Calculations on Sn$_{2}$GaAu$_{2}$ (Cmc2$_{1}$) with DFT-PBEsol yield a Θ$_{D}$ (elastic) of 163.0 K.

Calculations on TiBa$_{2}$OS$_{3}$ (Immm) (in the Ba$_{2}$HfOS$_{3}$ lattice) with DFT-r2SCAN yield a Θ$_{D}$ (elastic) of 312.9 K.

With MACE-MPA-0 (machine-learned potential), we obtain for Ni$_{2}$AgCr (F222) a Θ$_{D}$ (elastic) of 348.9 K.

Calculations on MgPbSrH$_{6}$ (P3m1) with DFT-r2SCAN yield a Θ$_{D}$ (elastic) of 314.1 K.